[r2SCAN] Au2Cu2Pt (Cmmm, no. 65) (remark: elastically unstable): density = 15.9 g/cm³
[r2SCAN+rVV10] InCs9O4 (I4/mcm, no. 140): density = 2.91 g/cm³
[r2SCAN] LaPd2F8 (C2/m): density = 5.11 g/cm³
[r2SCAN] Ag3O6Se (Cmc2_1, no. 36) (remark: elastically unstable): density = 5.87 g/cm³
[r2SCAN] SrRhC2 (Amm2): density = 5.73 g/cm³
[r2SCAN] Ir4TiLa2P3 (P-4m2, no. 115): density = 11.4 g/cm³
[r2SCAN+rVV10] SnGe2F8 (C2/m, no. 12) (remark: elastically unstable): density = 4.25 g/cm³
[r2SCAN] IrCuSrO5 (C2/c, no. 15): density = 6.94 g/cm³
[r2SCAN] AuLaBa2 (P4mm, no. 99): density = 5.88 g/cm³
[r2SCAN+rVV10] NH6InP2O6 (P6_3mc, no. 186): density = 2.90 g/cm³
[r2SCAN] SnGaBa (P-6m2, no. 187): density = 5.67 g/cm³
[r2SCAN] AlTa2Ti (P4/mmm, no. 123) (remark: elastically unstable): density = 10.6 g/cm³
[r2SCAN] CoMn8 (I4/mmm, no. 139): density = 6.54 g/cm³
[r2SCAN] Ir2Pu (Fd-3m, no. 227): density = 19.3 g/cm³
[r2SCAN] PbAuNd (P6_3/mmc, no. 194): density = 11.5 g/cm³
[r2SCAN] Al3FeV12 (Pmmm, no. 47): density = 5.81 g/cm³
[r2SCAN] Ti5Ir6Ga (Immm): density = 13.8 g/cm³
[r2SCAN+rVV10] LiC3O3N3H3Cl (R3m, no. 160): density = 1.81 g/cm³
[r2SCAN] In4Ti2Mg (I4/mmm, no. 139) (remark: elastically unstable): density = 6.21 g/cm³
[r2SCAN] Ag3BO3 (R32): density = 6.79 g/cm³
[r2SCAN+U] Pb2V3O9 (Cc): density = 6.17 g/cm³
[r2SCAN] InGa7Sn2 (Cmmm) (remark: elastically unstable): density = 6.21 g/cm³
[r2SCAN+rVV10] Ba6GaSb2 (P-62m) (remark: elastically unstable): density = 5.05 g/cm³
[r2SCAN] La3RuCu (C2/m): density = 7.19 g/cm³